* germanium (111) surface, fully hydrogen-terminated with one H per top Ge atom, after adsorbing 3.2 HCl per nm², 1.25 nm² surface cell: r2SCAN+rVV10 (remark: a rebuilt layer, which a real surface needn't reach; from a provisional projection) mean ICOHP of the intact back bonds to Ge before the modification (lifted surface Ge bonded to 1 Cl and 1 H of the added atoms) -5.29 eV, mean ICOHP of the intact back bonds to Ge after the modification (lifted surface Ge bonded to 1 Cl and 1 H of the added atoms) -5.35 eV